r2SCAN meta-GGA predicts that MgHgS2 (space group Cm) has a second-order elastic constant C46 of 6.2 GPa. r2SCAN meta-GGA predicts that Ga₄SnS₇ (space group Pc) has a second-order elastic constant C11 of 86.2 GPa, a second-order elastic constant C12 of 18.1 GPa, a second-order elastic constant C13 of 11.5 GPa, a second-order elastic constant C22 of 64.5 GPa, a second-order elastic constant C23 of 15.2 GPa and a second-order elastic constant C33 of 71.9 GPa.